First-principles data

CH₂CCH₂ + O → CH₂CCH + OH reaction with all species adsorbed on Ru(10-11) / optB88-vdW//rev-vdW-DF2 (remark: not checked against measurements) / Δ_rE for separately adsorbed species 0.08 eV